Computed values

Compound; Symmetry; System; Functional; Remark; Lattice strain Δd/d_0 of the (001) planes [%]
Ba2RuTaO6; P4/mmm, #123; (001) in-plane biaxial strain of +2.4%; DFT-PBEsol; -; -1.112
Fe13Co3; P4/mmm, #123; (001) in-plane biaxial strain of -3%; DFT-PBE; -; 3.898
Mo3P (trimolybdenum phosphide); I-42m, #121; (001) in-plane biaxial strain of +0.5%; DFT-PBE; -; -0.436
Ta2NbMo2C5; I4/mmm, #139; (001) in-plane biaxial strain of -3%; DFT-PBE; -; 1.307
RbK2Mn2F7; I4/mmm, #139; (001) in-plane biaxial strain of +1.5%; DFT-PBE; not the ground state; -1.199
Ba3HfSn2O9; P4/mmm, #123; (001) in-plane biaxial strain of -1%; DFT-r2SCAN; -; 0.609
K2NiF4-type Sr2ZrO4; -; (001) in-plane biaxial strain of +0.8%; DFT-r2SCAN; -; -0.485
Hf2TiSiO8; I-4m2; +2% biaxial strain in the (001) plane; DFT (LDA); -; -1.218
EuPdPtAs2; P4/nmm, #129; (001) in-plane biaxial strain of -3%; DFT-PBE; -; 4.657
SrCaCu2O4; I4/mmm, #139; (001) in-plane biaxial strain of +0.5%; DFT-PBE; doubtful; -0.206
LuNi2B2C; I4/mmm; +1.5% biaxial strain in the (001) plane; DFT-PBEsol; -; -1.479
ZrHfO4; P-4m2, #115; (001) in-plane biaxial strain of +2%; DFT-PBE; -; -0.724